* BCl$_2$* dissociation to BCl* + Cl* on B/Ru(0001) with 23.6 B atoms/nm², 1.02 nm² cell: RPBE//rev-vdW-DF2 (remark: not checked against measurements; the surface itself rearranges; the layer has a lower arrangement that the search missed; the search may have missed a lower arrangement of the layer) reaction energy (each species adsorbed separately) -0.99 eV
* the reaction Ni(cyclo[CCHCHCHCH])(NO)* → Ni(NO)* + cyclo[CCHCHCHCH]* on Al/Ni-terminated NiAl(110): optB88-vdW//rev-vdW-DF2 (remark: this method puts whole depositions too far uphill) reaction energy (each species adsorbed separately) 0.92 eV
* clean Mo(110) surface, reaction [C4H7O]* + Mo(PhEt)2 → [C4H7O]Mo(PhEt)* + PhEt (Mo(PhEt)2 = bis(ethylbenzene)molybdenum) at a full inhibitor layer of butanal (bound by butanal → C4H7O* + ½ H2; 5.9 per nm²), less one molecule per cell,, 1.54 nm² cell: optB88-vdW//r2SCAN+rVV10 (remark: not checked against measurements) reaction energy (from the separated reactants to the separated products) 2.15 eV
* reaction Ti(N(CH3)2)2Cl* → Ti(N(CH3)2)2* + Cl* on Si-terminated C54-TiSi2(111): RPBE//rev-vdW-DF2 (remark: this method puts whole depositions too far uphill) reaction energy (each species adsorbed separately) 0.38 eV
* Nb(110) with 0.8 F/nm² on the terrace, etch step *NbOF + *F → NbOF2(g) (the Nb is an adatom, and takes F from the terrace), 1.23 nm² cell: rev-vdW-DF2//r2SCAN+rVV10 (remark: not checked against measurements; the open-shell product is less sure) reaction energy (to the separated products) 4.44 eV, desorption energy of the gaseous product 3.92 eV
* bond scission of adsorbed CH$_3$C that gives CH$_2$C* and H* on cobalt (0001): rev-vdW-DF2 (remark: not checked against measurements) reaction energy (each species adsorbed separately) 0.16 eV
* the reaction HCHO* → HCO* + H* on Ir(211): r2SCAN+rVV10//rev-vdW-DF2 (remark: not checked against measurements) reaction energy (each species adsorbed separately) -0.77 eV
* surface reaction CH$_2$CO(ads) + O(ads) → CHCO(ads) + OH(ads) on Rh(111): RPBE//rev-vdW-DF2 (remark: not checked against measurements) reaction energy (each species adsorbed separately) 0.04 eV
* bare TiN(100) slab, reaction Hf(OiPr)4 → C12H27HfO4* + H* (by C-H scission, with the H going to the surface's N; Hf(OiPr)4 = tetraisopropoxohafnium), 1.78 nm² cell: r2SCAN+rVV10 (remark: not checked against measurements) reaction energy (from the separated reactants to the adsorbed products) -3.00 eV
* reaction C2* → 2 C* on Si-terminated ZrSi2(021) (axes c < a < b): rev-vdW-DF2 (remark: not checked against measurements) reaction energy (each species adsorbed separately) -0.55 eV
* scission of C$_2$H$_6$* into C$_2$H$_5$* and H* on γ-TiAl(110) terminated by Al: r2SCAN+rVV10//rev-vdW-DF2 (remark: not checked against measurements; the slab's lower magnetic state isn't used) reaction energy (each species adsorbed separately) 0.17 eV
* surface reaction NCHO(ads) + O(ads) → NCO(ads) + OH(ads) on Cu(111): optB88-vdW//rev-vdW-DF2 (remark: not checked against measurements) reaction energy (each species adsorbed separately) -1.00 eV